Simulation summary

- SiO₂/strained-Si₀.₇₅Ge₀.₂₅(001) (in-plane lattice constant of Si), Si atom (bonded to 3 Si at 2.35 to 2.54 Å; 2.1 Å from the defect's centre; 6.2 Å into the Si0.75Ge0.25 from the interface) at a Ge vacancy (charge 0; 7.7 Å into the Si0.75Ge0.25 from the interface) in a stack: r²SCAN ΔSCF on HSE06 geometries (remark: atoms' shifts narrowly missed their lab check; one small model of the interface; the alloy is an ordered stand-in; the frozen core made Si's shifts 12% too large in test molecules) Si 2p binding energy shift with respect to the same atom without the defect -0.08 eV
- 180° DW on (112̄0) in wurtzite-type Al₀.₀₈₃In₀.₉₁₇N, armchair IDB, one random alloy configuration, 240 sites: r²SCAN on r²SCAN+rVV10 geometries (remark: not checked against measurements) areal energy density of the domain wall 252 mJ/m², average activation energy per unit wall area for moving a flat domain wall by one step 223 mJ/m²
- amorphous Ga-Zn oxide (Ga:Zn = 1:1), Ga atom (bonded to 4 O; 3.39 Å from the defect) at an O vacancy (charge 0; the missing O was bonded to 2 Ga and 1 Zn; nearest metals Ga at 1.4 Å, Zn at 1.9 Å, Ga at 2.0 Å, Ga at 3.3 Å and Ga at 3.4 Å): r2SCAN (remark: not checked against measurements; a learned potential made the glass; with the core hole its sign may differ) initial-state Ga 1s core-level binding energy shift relative to the Ga average in the defect-free film 0.74 eV, initial-state chemical shift of the Ga 1s XPS binding energy from the same atom's defect-free value 0.11 eV
- Ta-site Ge in amorphous TaC, unweighted average over sites: r2SCAN (remark: not checked against measurements; a learned potential made the glass; some hops differ from the host atom's; only 2 sites gave a value; sites were chosen for an easy hop of the host's atom) defect-pair binding energy with a neighbouring V_Ta (positive: attractive, negative: repulsive) 0.28 eV, excess activation energy of vacancy-mediated hopping over Ta's own (hop barrier difference less vacancy binding) -1.55 eV
- GaAs, As-site vacancy adjacent to a Si atom occupying an As lattice site, +1 charge state, S = 1/2, symmetry close to Cs: PBEsol on HSE06 geometries (remark: this charge is never the stable one) N↑ − N↓ summed over all As atoms 0.26 electrons, N↑ − N↓ summed over all Ga atoms 0.73 electrons, N↑ − N↓ summed over all Si atoms 0.00 electrons
- amorphous In₂O₃, O atom (bonded to 3 In; 2.94 Å from the defect) at interstitial H (charge -1; as H on metal; nearest metals In at 1.9 Å, In at 2.7 Å, In at 2.9 Å, In at 3.1 Å and In at 3.2 Å): LAK on r²SCAN geometries (remark: such values missed their lab check; a learned potential made the glass; usually not the lowest form at this charge) ¹⁷O C_Q 4.02 MHz
- α-cristobalite SiO2(101) with 4.9 single silanols per nm², band of the bend of OH bonded to Si (the higher in wavenumber of 2 such; one mode per cell) at the reacting site before the step In-O-H* + HfCl4 → In-O-HfCl3* + HCl (earlier: InMe3 binds at O-H and loses Me as CH4, then H2O replaces the grafted group's Me with OH, releasing CH4 (twice)), 1.6 nm² cell: r²SCAN+rVV10 (remark: such values missed their lab check in r2SCAN+rVV10) harmonic frequency ω 1045 cm-1
- c-BAs, H interstitial, charge +1, Cs symmetry, atom: the defect's H, with 1 B and 1 As as neighbours: r2SCAN largest eigenvalue of the on-site force-constant matrix (all other atoms held fixed) 19.5 eV/Å², self-force constant along the middle principal axis with the rest of the lattice frozen 2.10 eV/Å², H − D isotopic difference in harmonic zero-point vibrational energy (ZPVE) 57 meV
- adsorbate-free GaN(101̄0), ordered monolayer of the amine C18H39N (R-NH2 → RNH2*, R = octadecyl): rev-vdW-DF2 (remark: this kind of calculation missed its lab check; at one density or more, protons moved, so the layer isn't quite the equation's product) surface density that minimises the energy per adsorbed molecule (2.43, 3.04 and 4.06 compared) 3.04 molecules/nm²
- Ge(100) 2×1 with each dimer SH-capped on one atom and H-capped on the other, the SH-capped atoms all on the same side of the row, etch step (*Ge)2(*GeH)Ge(SH) + HBr(g) → (*Ge)2GeBr(SH) + *GeH2 (HBr breaking the Ge-Ge dimer bond), site Ge starting with bonds to S at 2.26 Å and to Ge at 2.45, 2.46, 2.50 Å, 1.28 nm² cell: transition-state theory on r²SCAN+rVV10 (remark: this method missed its lab check on barriers; a lower path may exist) log10 of the pseudo-first-order rate constant in s⁻¹ per free site, from the gas at 1 Torr and 25 °C -11.3, log10 of the pseudo-first-order rate constant in s⁻¹ per free site, from the gas at 1 Torr and 250 °C -5.2, log10 of the pseudo-first-order rate constant in s⁻¹ per free site, from the gas at 1 Torr and 600 °C -1.9, base-10 logarithm of the forward rate constant in s⁻¹ at 25 °C, with the adsorbed state as the initial state -6.7, base-10 logarithm of the forward rate constant in s⁻¹ at 250 °C, with the adsorbed state as the initial state 1.7, base-10 logarithm of the forward rate constant in s⁻¹ at 600 °C, with the adsorbed state as the initial state 6.3
- Si monovacancy near the interface between SiO₂ and Si(111), 1.5 Å into Si from interface 2, 4-fold Si-coordinated site: r2SCAN (remark: one site in one model; shallow levels aren't counted; includes a wider rearrangement of the stack) q for all E_F within the Si band gap 0.00 e
- HfZrO₄ (space group Pc), Pt atom occupying a Hf lattice site, polar orthorhombic phase, Hf and Zr in alternate (001) planes, charge -3, spin 1/2, about C1 symmetry, nucleus: O with 2 Zr at 2.08 to 2.13 Å and 1 Hf at 2.14 Å, 2.71 Å from the atom with the most spin: HSE06 (remark: this charge is never the stable one) isotropic hyperfine interaction with the oxygen-17 nucleus -9.04 MHz, anisotropic part b of the ¹⁷O hyperfine interaction (A∥ = a_iso + 2b) -1.26 MHz, ¹⁷O C_Q -1.40 MHz, electric field gradient asymmetry parameter 0.86, ∫(ρ↑ − ρ↓) dV over the atom's Voronoi cell 0.011 electrons, N_s↑ − N_s↓ in the atom's PAW sphere 0.001 electrons